First-principles data

When the (100) face of CaZnBiF in P4/nmm, No. 129 (8.4 Å thick film) is calculated with PBEsol+D3(BJ), the E_vac − E_CBM is 2.66 eV.

When the (001) face of cubic rubidium borohydride in F-43m, No. 216 (10.4 Å thick film) is calculated with HSE06, the VBM depth below vacuum is 7.50 eV.